1. elementary step CHNH₂* + * → CHNH* + H* on Mo(321): r²SCAN+rVV10//rev-vdW-DF2 (remark: not checked against measurements) reaction energy (each species adsorbed separately) -1.26 eV
2. H-terminated Si(001)-(2×1) under +3.0% biaxial strain, reaction H* + H* → H2(g) (recombinative desorption) at the two atoms of one dimer (Si-H and Si-H), A = 2.51 nm² per surface cell: r²SCAN+rVV10 zero-point correction to the activation barrier -0.09 eV, zero-point correction to the reaction energy (to the separated products) -0.16 eV
3. amorphous In-Ga-Zn oxide (In:Ga:Zn = 3:1:2), O atom (bonded to 3 In and 1 Zn; 3.60 Å from the defect) at an O vacancy (charge 0; the missing O was bonded to 2 In and 1 Ga; nearest metals In at 1.7 Å, In at 1.9 Å, Ga at 2.3 Å, In at 3.3 Å and In at 3.7 Å): DFT (r2SCAN) (remark: not checked against measurements; a learned potential made the glass; it may ionize in a larger cell; with the core hole its sign may differ) initial-state O 1s binding-energy shift (relative to its element's mean in the defect-free film) -0.39 eV, initial-state O 1s binding-energy shift (relative to the same atom without the defect) -0.21 eV
4. m-HfO₂(001)/a-SiO₂ heterostructure, O atom (bonded to 1 Si at 1.64 Å and 2 Hf at 2.15 to 2.23 Å; 2.2 Å from the defect's centre; 0.1 Å into the amorphous SiO2 from the interface) at an O vacancy with added 2 H (charge 0; 0.3 Å into the amorphous SiO2 from the interface) in a stack: HSE06 ΔSCF (remark: atoms' shifts narrowly missed their lab check; one small model of the interface; atoms move off their sites) core-level O 1s binding-energy shift (relative to the same atom without the defect) -0.06 eV